Q: What does PET-OMat-S (machine-learned potential) give for intermetallic Ag$_4$CuIn$_3$ (space group No. 156) (+0.8% (11-20) biaxial strain)?
A: The volume is 19.8 Å³ per atom.

Task: estimate the MACE-MPA-0 (machine-learned potential) result for the niobium cobalt gallium arsenide Nb$_2$Co$_2$GaAs (space group No. 122).
Answer: volume 15.8 Å³ per atom

Q: What does PET-MAD-S 1.6 (machine-learned potential) give for CdAl2O4 (space group P21/m) (+2% biaxial strain in the (001) plane)?
A: The volume is 10.6 Å³ per atom.

Task: estimate the GGA-PBEsol result for Rb2NbBr6 (space group Fm-3m).
Answer: volume 31.6 Å³ per atom

Task: estimate the PET-OMat-S (machine-learned potential) result for intermetallic Hf$_3$IrPdIn$_3$ (space group No. 174) (-2% (11-20) biaxial strain).
Answer: volume 19.9 Å³ per atom

Task: estimate the r2SCAN+rVV10 result for the tungsten tin sulfide WSn$_2$S$_6$ (space group No. 12) (uniaxial strain ∥ [010]: +1%).
Answer: volume 22.5 Å³ per atom

Q: What does r²SCAN give for intermetallic Hf$_6$CuGa$_2$ (space group No. 189) (8 GPa)?
A: The volume is 18.2 Å³ per atom.

Task: estimate the r²SCAN result for copper(I) tetracyanoborate (space group No. 215) (+2% (110) biaxial strain).
Answer: volume 15.7 Å³ per atom

Task: estimate the MACE-MPA-0 (machine-learned potential) result for CNNb$_2$W$_2$ (space group No. 156).
Answer: volume 13.2 Å³ per atom

Q: What does GGA-PBEsol give for intermetallic TiNbRu$_2$Co$_2$ (space group No. 44) (+0.75% (010) biaxial strain)?
A: The volume is 13.6 Å³ per atom.

Task: estimate the PET-OMat-S (machine-learned potential) result for RuCoNi2 (space group Imm2) (-1.5% uniaxial strain along [001]).
Answer: volume 11.6 Å³ per atom

Q: What does SevenNet-l3i5 (machine-learned potential) give for intermetallic Ag$_2$Zn$_5$Al (space group No. 55) (+1% (010) biaxial strain)?
A: The volume is 16.1 Å³ per atom.